- GeSe2 (amorphous), reaction Ge-Se + H2O → Ge-OH + H-Se of one molecule with one Ge-Se bond, a single typical 2.36 Å bond between the attacked Ge (bound to 4 Se) and the leaving Se (bound to 2 Ge, bond angle 95°): r2SCAN+rVV10 (remark: a learned potential made the glass) computed zone-center band gap of the bare supercell before adding the molecule 1.04 eV, computed reactant-state energy gap of the cell at the Gamma point (molecule alongside) 1.03 eV, computed Γ-point band gap of the product supercell 1.22 eV
- GeSe (amorphous), reaction Ge-Se + HCl → Ge-Cl + H-Se of one molecule with one Ge-Se bond, for a single 2.41 Å bond selected for its low transition-state energy, attacked Ge coordinated by 1 Se and 3 Ge, leaving Se by 2 Ge, Ge–Se–Ge angle 113°: PBE0-D3(BJ) on r2SCAN+rVV10 geometries (remark: a learned potential made the glass) computed zone-center band gap of the bare supercell before adding the molecule 1.99 eV, computed reactant-state energy gap of the cell at the Gamma point (molecule alongside) 2.01 eV